Computed values

With transition-state theory on optB88-vdW//r2SCAN+rVV10, we obtain for the reaction O-H* + SiMe3(NHSiMe3) → O-SiMe3* + SiMe3(NH2) (SiMe3(NHSiMe3) = hexamethyldisilazane) on a-SiO$_{2}$ with an OH site density of 4.1 sites/nm² (A = 1.45 nm², P = 10 Pa) (remark: r2SCAN+rVV10 missed its lab check on sticking probabilities; one patch of a glass that a learned potential made; the reference surface relaxed to a lower form; the slab has a lower form) a Arrhenius activation energy of the reaction from the adsorbed state (250 °C) of 0.58 eV, a log10 of the rate constant of the reaction from the adsorbed state in s⁻¹ (250 °C) of 5.8, a log10 of the reverse rate constant in s⁻¹ (250 °C) of 3.6 and a log10 of the reaction probability per collision (250 °C) of -0.6.